Calculated properties

Ti3Co2Si4 (C2/m) | DFT (r2SCAN) | net magnetic moment μ: 0.00 Bohr magnetons per atom
V-Co-Al compound VCo₂Al₃ (P4/mmm) | DFT (r2SCAN) | net magnetic moment μ: 0.00 Bohr magnetons per atom
Ti-Au-Zn compound TiAu₃Zn₂ (P4/mmm) | DFT (r2SCAN) | net magnetic moment μ: 0.00 Bohr magnetons per atom
CoFeS2 (Aem2) | r2SCAN+rVV10 | net magnetic moment μ: 0.00 Bohr magnetons per atom